Within RPBE//rev-vdW-DF2, RhCl3 adsorbed on Al/Rh-terminated RhAl(110) precovered with 7.9 CH3 per nm² (1.01 nm² cell) (remark: the same calculation in rev-vdW-DF2 missed its lab check on clean surfaces; an adsorbed state may be short-lived) is found to have an energy of adsorption (negative = exothermic) of 0.69 eV.

Within r2SCAN, H_O (one H on an O site) in amorphous SnO2 (charge: -1, H–Sn bond: 1.80 Å, nearest O to H: 2.54 Å) (remark: a learned potential made the glass; this method's wavenumbers just missed their lab check) is found to have a wavenumber of the stiffest harmonic H mode of 1489 cm-1 and a net charge on H by Bader partitioning of -0.45 e.

A free-standing 1.19 nm thick (0001) film of Co (P63/mmc) (6 atomic layers, with 9.6 H atoms/nm² adsorbed in an ordered layer on the top face, 300 K, current along [11-20]) was studied in r²SCAN on rescaled PBEsol geometries (remark: not checked against measurements), where its G_ball/W (ΔE_F = -0.2 eV) equals 11.8 G₀/nm, its G_ball/W (ΔE_F = -0.1 eV) equals 11.9 G₀/nm, its G_ball/W (ΔE_F = +0.1 eV) equals 13.9 G₀/nm and its G_ball/W (ΔE_F = +0.2 eV) equals 14.3 G₀/nm.

Within r²SCAN+rVV10, polar orthorhombic (Pca21) Hf0.5Zr0.5O2 ((101) film at -3% biaxial strain, one quasi-random Hf16Zr16O64 cell, uniform polarization reversal with oxygen crossing the cation planes, through Pbcm) is found to have a mean anion shift relative to the cation sublattice of 0.650 Å and an effective anion charge averaged over the switching path of -2.02 e.

Within r2SCAN, Ge on Y's site next to Si on Y's site in cubic Y2O3 (Ia-3) (charge 0, C1 symmetry, atom: the defect's Si, with 4 O as neighbours) is found to have a highest single-atom vibrational wavenumber with all other atoms frozen of 636 cm-1, a second-highest vibrational wavenumber from the single-atom partial Hessian (all other atoms frozen) of 570 cm-1 and a ν̃_E (softest axis, all other atoms fixed) of 562 cm-1.

Within r2SCAN, an In atom (bonded to 6 O; 3.24 Å from the defect) at interstitial H (charge -1; as H on metal; nearest metals In at 1.8 Å, Zn at 2.2 Å, In at 2.8 Å, In at 3.2 Å and In at 3.2 Å) in amorphous In-Ga-Zn oxide (In:Ga:Zn = 10:1:1) (remark: not checked against measurements; a learned potential made the glass; usually not the lowest form at this charge; includes a lasting rearrangement of the glass; without the cell's charged background, about 0.2 eV higher per unit of positive charge; with the core hole its sign may differ) is found to have an In 1s binding energy shift in the initial-state approximation, relative to the In mean in the pristine film of -0.11 eV and a defect-induced initial-state shift in the In 1s binding energy of the same atom of -0.09 eV.

Within PBEsol on HSE06 geometries, the complex formed by a nitrogen-on-oxygen substitution and a silicon-on-aluminum substitution (N_O–Si_Al) in theta-alumina (charge +1, spin 1/2, on the Al site with 4 O at a mean 1.77 Å and the O site with 3 Al at a mean 1.79 Å, about C1 symmetry, nucleus: Si with 3 O at 1.64 to 1.67 Å and 1 N at 1.72 Å, part of the defect, 1.72 Å from the atom with the most spin) is found to have an integrated spin magnetization in the atom's Voronoi volume of 0.008 electrons.

Within r2SCAN, the Cu_Ru–S_Ru defect pair in ruthenium (P63/mmc, no. 194) (96-site cell, d = 4.81 Å (sites 4.27 Å apart), no host neighbours in common) (remark: this method missed its lab check on indium's pairs in Cu and Ag) is found to have a binding energy of the complex (positive if association is favoured) of 0.050 eV.

gaseous BHF2 (name: difluoroborane) was studied in binary-encounter-Bethe (BEB) theory on Hartree-Fock orbitals with an ωB97M-V threshold (remark: this method missed its lab check), where its maximum total electron-impact ionization cross section equals 3.69 Å².

Within HSE06 (partly with r²SCAN force constants) + T-matrix and Boltzmann transport, interstitial Mg in zinc-blende AlP (F-43m) (charge +2, no free-carrier scattering, 1e20 defects/cm³) (remark: the same calculation in r2SCAN missed its lab check on dopants that give free carriers; the defect's scattering is probably a little low) is found to have a lattice contribution to the thermal conductivity at 200 K of 97.2 W/mK, a lattice contribution to the thermal conductivity at 400 K of 48.0 W/mK and a lattice contribution to the thermal conductivity at 600 K of 32.8 W/mK.

Cd-site-doped CdTe (F-43m) with 9.0×10²⁰ Cu atoms per cm³ (6.25% of that sublattice) (periodic dopant array, charge state q = 0, cell fixed to the undoped r2SCAN+rVV10 lattice, no SOC) was studied in r2SCAN (remark: the same calculation in HSE06 missed its lab check), where its calculated change in the gap between the host-like VBM and CBM on doping equals -0.142 eV.

The O atom (of those within 4 Å) whose 1s level changes most at an O vacancy holding one H (charge +1) in amorphous In-Zn oxide (In:Zn = 5:1) was studied in r²SCAN ΔSCF (remark: not checked against measurements; a learned potential made the glass; some sites include a lasting rearrangement of the glass), where its 1σ spread of the O 1s core-level binding-energy shift over 21 sites equals 0.30 eV.